harmonic transition-state theory on optB88-vdW//rev-vdW-DF2 run on the reaction Ru(cymene)(chd)* → Ru(cyclo[C(CH(CH3)2)CHCHC(CH2)CHCH])(chd)* + H* on Ru(0001) precovered with 0.6 cymene per nm², 1.59 nm² cell, chd: 1,3-cyclohexadiene, cymene: p-cymene (remark: the same calculation in rev-vdW-DF2 missed its lab check on clean surfaces' barriers; may be too fast, as any rise to the separated fragments isn't counted) finished: log10 kf(200 °C) in s⁻¹ = 8.6, log10 kf(300 °C) in s⁻¹ = 9.4, log10 kf(400 °C) in s⁻¹ = 9.9